{"formula": "orthorhombic Cu8Ge2HfSr", "sg": "Cmmm, no. 65", "case": "-0.8% biaxial strain in the (010) plane", "xc": "PET-OMAD-S (machine-learned potential)", "energy relative to the unstrained structure [meV per atom]": 1.173, "⟨σ∥⟩ (tension positive) [GPa]": -1.662}
{"formula": "trigonal MgO4Zn3", "sg": "P3m1, no. 156", "case": "+3% uniaxial strain along [0001]", "xc": "GGA-PBEsol", "energy relative to the unstrained structure [meV per atom]": 4.448, "uniaxial stress (tension positive) [GPa]": 4.333}
{"formula": "orthorhombic CoMnNiPt", "sg": "Pmmm, no. 47", "case": "+4.5% biaxial strain in the (001) plane, other dimensions held", "xc": "DFT-LDA", "remark": "doubtful", "energy relative to the unstrained structure [meV per atom]": 72.83, "⟨σ∥⟩ (tension positive) [GPa]": 19.97}
{"formula": "SSeW", "case": "2D sheet, +1.6% biaxial strain in its plane", "xc": "CHGNet 0.3.0 (machine-learned potential)", "energy relative to the unstrained structure [meV per atom]": 6.118, "mean normal membrane stress (tension positive) [N/m]": 1.958}
{"formula": "tetragonal Fe3MoO12Sr4", "sg": "P4/mmm, no. 123", "case": "+3% uniaxial strain along [100]", "xc": "GGA-PBEsol", "remark": "doubtful", "energy relative to the unstrained structure [meV per atom]": 6.530}
{"formula": "monoclinic InN3Sc2", "sg": "C2/m, no. 12", "case": "-1.5% uniaxial strain along [001]", "xc": "GGA-PBEsol", "energy relative to the unstrained structure [meV per atom]": 2.807, "uniaxial stress (tension positive) [GPa]": -4.976}
{"formula": "orthorhombic Ag7Cd", "sg": "Cmmm, no. 65", "case": "-1% biaxial strain in the (010) plane", "xc": "DFT-LDA", "remark": "doubtful", "energy relative to the unstrained structure [meV per atom]": 1.210}
{"formula": "AlN", "case": "+1.5% shear strain between [0001] and [1-100]", "xc": "GGA-PBEsol", "energy relative to the unstrained structure [meV per atom]": 0.817, "shearing stress [GPa]": 1.673}
{"formula": "8H-ZnS", "sg": "P63mc", "case": "-1% biaxial strain in the (10-10) plane", "xc": "PET-MAD-S 1.6 (machine-learned potential)", "energy relative to the unstrained structure [meV per atom]": 1.577, "⟨σ∥⟩ (tension positive) [GPa]": -1.329}
{"formula": "tetragonal NbO8Si2Y", "sg": "I-4, no. 82", "case": "-1.2% biaxial strain in the (001) plane", "xc": "GGA-PBE", "energy relative to the unstrained structure [meV per atom]": 4.146, "⟨σ∥⟩ (tension positive) [GPa]": -5.316}
{"formula": "hexagonal AlO4RbSi", "sg": "P63, no. 173", "case": "+3% uniaxial strain along [11-20]", "xc": "PET-OMAD-S+D3(BJ) (machine-learned potential)", "energy relative to the unstrained structure [meV per atom]": 3.453, "uniaxial stress (tension positive) [GPa]": 2.607}
{"formula": "tetragonal InSSeTl", "sg": "P4/mmm, no. 123", "case": "+1.2% biaxial strain in the (100) plane", "xc": "PET-MAD-S 1.6 (machine-learned potential)", "energy relative to the unstrained structure [meV per atom]": 1.703, "⟨σ∥⟩ (tension positive) [GPa]": 0.902}
{"formula": "trigonal AlAsInP", "sg": "P3m1, no. 156", "case": "-0.8% biaxial strain in the (0001) plane", "xc": "PET-OMAD-S (machine-learned potential)", "energy relative to the unstrained structure [meV per atom]": 1.387, "⟨σ∥⟩ (tension positive) [GPa]": -1.144}
{"formula": "orthorhombic MoW", "sg": "Ama2, no. 40", "case": "+1.2% biaxial strain in the (010) plane", "xc": "EAM (force field)", "energy relative to the unstrained structure [meV per atom]": 6.632, "⟨σ∥⟩ (tension positive) [GPa]": 5.321}
{"formula": "vacancy-ordered double perovskite Cl6Cs2Sn", "sg": "Fm-3m, no. 225", "case": "+1.5% biaxial strain in the (001) plane", "xc": "GGA-PBEsol", "energy relative to the unstrained structure [meV per atom]": 0.672, "⟨σ∥⟩ (tension positive) [GPa]": 0.245}
{"formula": "TaNbRu6", "sg": "P4/mmm", "case": "-0.75% uniaxial strain along [100]", "xc": "PET-OMat-S (machine-learned potential)", "energy relative to the unstrained structure [meV per atom]": 0.533, "uniaxial stress (tension positive) [GPa]": -1.514}
{"formula": "monoclinic GeO8SiSn2", "sg": "Pm, no. 6", "case": "+1.5% biaxial strain in the (001) plane, other dimensions held", "xc": "SevenNet-0+D3(BJ) (machine-learned potential)", "energy relative to the unstrained structure [meV per atom]": 7.188, "⟨σ∥⟩ (tension positive) [GPa]": 7.079}
{"formula": "T′-phase CuLa2O4", "case": "+3.6% uniaxial strain along [110]", "xc": "GGA-PBEsol", "energy relative to the unstrained structure [meV per atom]": 13.57}
{"formula": "graphite (C)", "sg": "P63/mmc, no. 194", "case": "-1% biaxial strain in the (0001) plane", "xc": "rev-vdW-DF2", "energy relative to the unstrained structure [meV per atom]": 7.288, "⟨σ∥⟩ (tension positive) [GPa]": -13.08}
{"formula": "double perovskite Ca2O6SiTi", "case": "+4.5% biaxial strain in the (001) plane, other dimensions held", "xc": "GGA-PBEsol", "energy relative to the unstrained structure [meV per atom]": 55.51, "⟨σ∥⟩ (tension positive) [GPa]": 17.38}
{"formula": "monoclinic O2Zr", "case": "-1.5% uniaxial strain along [010]", "xc": "rigid-ion Morse (force field)", "energy relative to the unstrained structure [meV per atom]": 1.776, "uniaxial stress (tension positive) [GPa]": -2.095}
{"formula": "monoclinic Ag2AuCu3Sn2", "sg": "Pm, no. 6", "case": "-1% biaxial strain in the (001) plane", "xc": "CHGNet 0.3.0 (machine-learned potential)", "remark": "doubtful: it relaxed to a cell whose proportions differ from the given one's by over 8%", "energy relative to the unstrained structure [meV per atom]": 0.689, "⟨σ∥⟩ (tension positive) [GPa]": -0.588}
{"formula": "α-quartz SiO2", "sg": "P3221", "case": "-1.2% biaxial strain in the (0001) plane", "xc": "Vashishta (force field)", "energy relative to the unstrained structure [meV per atom]": 0.854, "⟨σ∥⟩ (tension positive) [GPa]": -0.926}
{"formula": "hexagonal N2NbTa", "sg": "P-6m2, no. 187", "case": "+1% biaxial strain in the (11-20) plane", "xc": "PET-MAD-S 1.6 (machine-learned potential)", "energy relative to the unstrained structure [meV per atom]": 3.428, "⟨σ∥⟩ (tension positive) [GPa]": 5.103}